First-principles data

monoclinic zinc molybdate, uniaxial strain ∥ [001]: +3% by LC-ωPBE => computed E_g^dir 9.143 eV, total energy per atom referenced to zero strain 5.784 meV per atom, axial stress under uniaxial loading (tensile positive) 5.647 GPa [experimental value: unstrained ZnMoO4 (wolframite, P2/c): band gap = 3.22 eV]